Computed values

r2SCAN meta-GGA run on tetragonal SrScTiPt2 [I-4m2] finished: states at the Fermi level = 0.68 per eV per atom
r2SCAN meta-GGA run on Mg4Zn3 [P63/m] finished: states at the Fermi level = 0.26 per eV per atom
r2SCAN meta-GGA run on orthorhombic Sc3Au2Zn2 [Cmmm] finished: states at the Fermi level = 0.80 per eV per atom
r2SCAN meta-GGA run on MgAu4Zn3 [P4/mmm] finished: states at the Fermi level = 0.24 per eV per atom
r2SCAN meta-GGA run on ScPt4 [Imma] finished: states at the Fermi level = 0.61 per eV per atom
r2SCAN meta-GGA run on tetragonal Mg5NiPt4 [P4/mmm] finished: states at the Fermi level = 0.22 per eV per atom
r2SCAN meta-GGA run on tetragonal TiNi5Al4 [P4/mmm] finished: states at the Fermi level = 0.60 per eV per atom
r2SCAN+rVV10 run on Cs2HgOH [P21/m] finished: states at the Fermi level = 0.47 per eV per atom